{"compound": "reaction WCp2* → W(Cp)* + (Cp)* on W(110)", "method": "RPBE//rev-vdW-DF2", "activation barrier from the adsorbed reactant [eV]": 0.68}
{"compound": "amorphous InGaZnO4 (cooled at 3 K/ps)", "system": "Zn atom (neighbours O at 1.98, 1.99, 2.02 and 2.09 Å; H at 1.77 Å; nearest metal In at 2.97 Å; 1.77 Å from the defect) at interstitial H (charge 0; as H on metal; nearest metals Zn at 1.8 Å, Ga at 2.1 Å, Ga at 2.4 Å, Ga at 2.6 Å and Ga at 3.3 Å)", "method": "r²SCAN", "remark": "a learned potential made the glass; the structure isn't a minimum in HSE06; this form is never the stable one in HSE06", "net s spin on the atom (in its PAW sphere) [electrons]": -0.009, "net p spin on the atom (in its PAW sphere) [electrons]": 0.000, "net d spin on the atom (in its PAW sphere) [electrons]": 0.061}